Simulation summary

PBEsol ΔSCF on r²SCAN+rVV10 geometries run on adsorbate-free Ru (0001) facet, surface Ru atom (bonded to 9 Ru, and to C of the adsorbate; level with the adsorbate-free surface's top heavy atom) beside intact adsorbed HCHO, surface coverage 0.99 nm⁻² finished: core-level Ru 3d5/2 binding energy (from the Fermi level, calibrated to one measured line) = 279.61 eV, core-level Ru 3d5/2 binding-energy shift (relative to the substrate's own line) = -0.38 eV